Compound; Space group; Method; Remark; Result
tetragonal Li2RaCoO4; I-42m, no. 121; r²SCAN+U; -; volume 13.6 Å³/atom
WB3P5; R3m; r2SCAN; -; bulk modulus 165 GPa
La2OSe2; P-3m1; r2SCAN; -; volume 28.2 Å³/atom
orthorhombic YMn2PdO6; Cmmm, no. 65; r2SCAN; -; volume 11.2 Å³/atom
cubic GdCrF6; Fm-3m, no. 225; PBE; -; volume 17.9 Å³/atom
tetragonal NaLiS; P4/nmm, no. 129; r2SCAN; -; computed least direct gap 3.88 eV
Ni3(BO3)2; Pnnm; r²SCAN+U; -; bulk modulus 168 GPa
monoclinic In(OH)2F·H2O; P21, no. 4; r²SCAN+rVV10; -; computed band gap 4.11 eV
rhombohedral V7O6F2; R-3m, no. 166; r²SCAN+U+rVV10; the magnetic order is undecided; "largest atomic moment 2.19 μB; magnetisation 0.00 T"
TlAgF6; P-1; PBEsol; -; formation energy -1.37 eV/atom
monoclinic NiFe3O5F; P21/c, no. 14; r²SCAN+U; -; computed least direct gap 2.39 eV
tetragonal MnPb8O; P4/nmm, no. 129; r2SCAN; -; "density 10.28 g/cm³; energy above competing phases 101 meV/atom; cohesive energy 3.14 eV/atom; states at Fermi level 0.50 per eV per atom"